Crystal & Space group & Case & Method & Remark & Result \\
\hline
NbZn$_{2}$Ga & P4/mmm, #123 & gallium-site aluminum (AlGa), substitution level 1/8 & PBEsol & - & density of states within about 0.4 eV of the Fermi energy 0.233 states/eV per atom \\
Yb2Ni12P7 & P-6 & Se substituting for P (3-fold site), 1 in 14 & PBEsol & doubtful: the average over energy may be far from the value at the Fermi level itself, and can even change the other way & density of states within about 0.4 eV of the Fermi energy 1.187 states/eV per atom \\
L12 Pt3In & Pm-3m & Ti substituting for In, 1 in 8 & r2SCAN & - & density of states within about 0.4 eV of the Fermi energy 0.621 states/eV per atom \\
Zr4CoNi & I422 & neutral Ni vacancy, 24-atom cell & N12 & - & density of states within about 0.4 eV of the Fermi energy 1.317 states/eV per atom \\
CrSn4Se8 & R-3m & neutral B interstitial, 26-atom cell & LDA & doubtful: the run may have ended in a false, metastable or unconverged electronic or spin state & density of states within about 0.4 eV of the Fermi energy 0.581 states/eV per atom; net spin magnetisation per cell 0.000 μB; largest on-site spin moment 0.000 μB \\
Ba$_{2}$P & Cmce, #64 & phosphorus-site selenium (SeP), substitution level 1/8 & rev-vdW-DF2 & - & density of states within about 0.4 eV of the Fermi energy 0.629 states/eV per atom \\
Ba$_{3}$AlSb$_{2}$SO$_{8}$ & Cm, #8 & pair arrangement: intermediate & PBEsol & - & density of states within about 0.4 eV of the Fermi energy 0.091 states/eV per atom \\
Mn$_{3}$Pd$_{12}$Sb & P4/mmm, #123 & neutral palladium-site vacancy (VPd) (site 4 of 5), 32-atom simulation cell & BEEF-vdW & - & density of states within about 0.4 eV of the Fermi energy 0.719 states/eV per atom; spin polarization near the Fermi level 4.71 %; net spin magnetisation per cell 27.31 μB; largest on-site spin moment 4.000 μB \\